We ran mBEEF on lead on the niobium site (PbNb) in NbRh (No. 123) (1 in 16) (remark: doubtful: it includes the strain energy of another functional's geometry) and found that its substitutional energy is 1.0 eV.

When iodine on the tellurium site (ITe) in Pt3Bi4Te2 (No. 157) (1 in 6) is calculated with vdW-DF3-opt1 (remark: doubtful: it includes the strain energy of another functional's geometry), the substitutional energy is -0.1 eV.

When In substituting for Pd (next to 8 Pd and 3 Te) in Pd8GaTe2 (P-1) (1 in 24) is calculated with DFT-HSE06 (remark: doubtful: it includes the strain energy of another functional's geometry), the substitutional energy is 0.1 eV.

We ran DFT-PBEsol on Al substituting for As in a sheet of Co2AsTe2 (1 in 7) and found that its substitutional energy is 0.3 eV.